DFT results

GaAs (space group F-43m), interstitial Cu at the Ga core of the Frank partial of vacancy type, Burgers vector 1/3⟨111⟩, line along ⟨110⟩, fault plane (111), lowest core structure found, one defect per 16.0 Å of line by DFT-r2SCAN → distance from Cu to its nearest atom (in the bulk, charge +1) 2.50 Å, Löwdin charge of Cu (in the bulk, charge +1) 0.84 e